At the TPSSh level, Mg₅ZnSe₃Te₃ (P3m1) (biaxially strained by -0.75% in the (112̄0) plane) shows a calculated smallest direct gap of 2.508 eV. According to GW (G0W0@PBE), ScTaO₄ (P2₁) (+4.5% shear, axes [100] and [010]) has a calculated band gap of 4.6 eV. According to PET-OMat-S (machine-learned potential), Nb3Mn5Co3Zn (P3m1) (+1.5% uniaxial strain along [0001]) has an energy relative to the unstrained cell of 2.113 meV/atom and a uniaxial stress, positive in tension of 3.430 GPa. At the MACE-MPA-0 (machine-learned potential) level, UPt₂Al₃ (P6/mmm) (remark: not the ground state; without LO-TO splitting) shows a highest zone-center phonon of 353 cm⁻¹. At the r²SCAN+rVV10 level, ordered GeSe₀.₂₅S₀.₇₅ (P1) shows a volume of 24 Å³ per atom. According to TM, WTaMoRu₅ (Cm) (remark: doubtful: it includes the strain energy of another functional's geometry) has a formation energy of -0.1 eV per atom. According to rVV10, C₁₂H₈N₂O₄ (P1̄) has a shear modulus (Hill average) of 14.14 GPa, a Young's modulus (Hill average) of 36.57 GPa and a Poisson's ratio (Hill average) of 0.293. At the HSE06 level, Al₅N₂P₂Sb (I4̄m2) (remark: doubtful: it includes the strain energy of another functional's geometry) shows a formation energy of -0.6 eV per atom. According to r²SCAN+D3(BJ)-ATM, Cu₃ScAl₂Se₆ (C2) (remark: doubtful) has an electron effective mass of 1.06 electron masses. At the WC level, ZrTaHf6 (Amm2) shows a density of states within about 0.2 eV of the Fermi level of 0.997 states/eV per atom. At the r²SCAN+D3(BJ) level, Te₃As₄ (R3̄m) (remark: doubtful: the average over energy may be far from the value at the Fermi level itself, and can even change the other way) shows a density of states within about 0.2 eV of the Fermi level of 0.095 states/eV per atom. According to PBEsol, Ga₄CO₄ (Cmc2₁) has an electron effective mass of 0.27 electron masses.